| Compound | System | Method | Remark | Result |
|---|---|---|---|---|
| a-SiO2 slab with 4.1 surface OH per nm² | reaction O-H* + Ru(tmm)(CO)3 → O-Ru(CO)3(tmm·H)* (Ru(tmm)(CO)3 = tricarbonyl(trimethylenemethane)ruthenium) at a full inhibitor layer of 2,2,6,6-tetramethyl-3,5-heptanedione (enol) (bound by Hthd + OH* → C11H19O2* + H2O; 1.4 per nm²), less one molecule per cell,, 1.45 nm² cell, gas at 10 Pa | transition-state theory on HSE06-D3(BJ)//r²SCAN+rVV10 | not checked against measurements; one patch of a glass that a learned potential made; the product can fall back, so it assumes a further step that takes 1 s; the slab has a lower form; with estimated vibrations | base-10 logarithm of the per-site net rate in s⁻¹ at 150 °C, assuming no competing reactions -5.3; base-10 logarithm of the per-site net rate in s⁻¹ at 250 °C, assuming no competing reactions -6.9; base-10 logarithm of the per-site net rate in s⁻¹ at 350 °C, assuming no competing reactions -8.1 |
| InGaZnO4 in the amorphous phase | In atom (neighbours O at 2.09, 2.17, 2.19, 2.20, 2.33 and 2.60 Å; nearest metal Ga at 3.13 Å; 4.62 Å from the defect) at an O vacancy (charge +1; the missing O was bonded to 1 In, 1 Ga and 2 Zn; nearest metals Ga at 1.8 Å, Zn at 2.1 Å, Zn at 2.1 Å, In at 2.7 Å and In at 3.2 Å) | HSE06 on r²SCAN geometries | not checked against measurements; a learned potential made the glass; this method's Ga and In couplings were 30 to 70% too small in two measured radicals; the isotropic part lacks core polarization; this form is never the stable one in HSE06 | Fermi contact term for ¹¹⁵In 39.8 MHz; A_min(¹¹⁵In) (hyperfine principal value of smallest magnitude) 38.4 MHz; A_mid(¹¹⁵In) (hyperfine principal value of intermediate magnitude) 38.6 MHz; A_max(¹¹⁵In) (hyperfine principal value of largest magnitude) 42.5 MHz |